compound, symmetry, method, result, observed
BeTe, Pm-3n, HSE, calculated band gap 2.38 eV, BeTe (F-43m): band gap = 2.8 eV
cubic S4 Ta1 Tl3, "I-43m, #217", r²SCAN, ρ_calc 6.59 g cm⁻³; energy above the convex hull of competing phases -56 meV atom⁻¹; atomisation energy per atom 4.05 eV/atom, -